- TiGe2O6 (C2), (001) slab, 5.8 Å thin film: HSEsol theoretical smallest valence-to-conduction band gap at the same k-point 4.144 eV
- CSi3 (P3m1), (11-20) slab, 10.1 Å thin film: DFT-LDA (remark: doubtful: it includes the strain energy of another functional's geometry) surface energy γ 0.78 J/m2